Computed values

With r2SCAN+rVV10//rev-vdW-DF2, we obtain for the reaction cyclo[C(O)CHCHCHCHCH]* → cyclo[CCHCHCHCHCH]* + O* on Rh(100) (remark: not checked against measurements) a reaction energy (each species adsorbed separately) of 0.64 eV.

With HISS, we obtain for the point defect Cr(B) in zinc-blende BN (total magnetic moment 2 μB for q = +1 and 3 μB for q = 0) a mass-weighted displacement ΔQ between the charge states (+1/0) of 1.02 amu^½ Å and a largest displacement of an atom between the charge states (+1/0) of 0.11 Å.

Calculations on the reaction Mo(CH3NCH2)(N(CH3)2)* → Mo(N(CH3)2)* + CH3NCH2* on Si-terminated Mo5Si3(110) with rev-vdW-DF2 yield a Mo-N distance in the transition state (breaking bond) of 2.66 Å, a magnitude of the transition state's imaginary frequency (rigid slab) of 193 cm-1, a net Bader charge on the adsorbate in the transition state of -0.23 e and a zero-point correction to the forward barrier of -0.02 eV.

With r2SCAN+rVV10, we obtain for the reaction Cl(g) → Cl(surface) on Cl-covered diamond(100) at 11.9 Cl atoms/nm², starting from the clean (2×1) symmetric-dimer surface (cell area 1.01 nm²) (remark: this method missed its lab check on metals; r2SCAN+rVV10's magnetism here may be an artefact) a mean reaction energy (from zero up to this coverage) of -2.79 eV.

Calculations on interstitial H near the interface of orthorhombic HfO2(100) on amorphous SiO2 (4.0 Å into the orthorhombic HfO2 from interface 2, bonded to 1 O at charge +1, bonded to 3 Hf at charge -1) with TASK (remark: one site in one model; the H stays a proton, with its electrons on the stack's own atoms; the same calculation in HSE06 missed its lab check) yield an effective correlation energy U (charge 0) of -2.76 eV.

Calculations on HfO2 (polar orthorhombic Pca2₁) doped with Lu on 6.25% of the cation sublattice and charge-balanced by vacancies on 1.56% of O sites (ε_biax = +2%, (111) film, one Hf30Lu2O63 SQS, monodomain, axes: 1 long, 3 along P (P = 0 in fluorite)) with DFT (LDA) (remark: not checked against measurements) yield an elastic constant C11 of 352 GPa, an elastic constant C22 of 388 GPa, an elastic constant C33 of 387 GPa, an elastic constant C23 of 124 GPa, an elastic constant C13 of 106 GPa and an elastic constant C12 of 135 GPa.

Calculations on solid Co(C10H16BN4)2 (C10H16BN4 has SMILES Cc1cc(C)n([BH2-]n2nc(C)cc2C)n1) (molecular crystal, sp. gr. P21/c, Z(primitive) = 4) with rev-vdW-DF2 yield a mean Co-N bond length of 1.964 Å, a shortest intermolecular B-H contact of 2.77 Å, a shortest intermolecular H-H contact of 2.16 Å, a shortest intermolecular C-H contact of 2.75 Å and a shortest intermolecular Co-C contact of 4.10 Å.

With DFT (r2SCAN), we obtain for a Ga atom (bonded to 4 O; 3.12 Å from the defect) at an O vacancy holding one H (charge -1; as H on metal; the missing O was bonded to 2 Ga and 1 Zn; nearest metals Ga at 1.4 Å, Ga at 2.0 Å, Zn at 2.0 Å, Ga at 3.3 Å and Ga at 3.5 Å) in amorphous Ga-Zn oxide (Ga:Zn = 1:1) (remark: not checked against measurements; a learned potential made the glass; metals trap two of the electrons; includes a lasting rearrangement of the glass; without the cell's charged background, about 0.2 eV higher per unit of positive charge; with the core hole its sign may differ) an initial-state Ga 1s binding-energy shift (relative to its element's mean in the defect-free film) of -0.04 eV and an initial-state Ga 1s binding-energy shift (relative to the same atom without the defect) of 0.01 eV.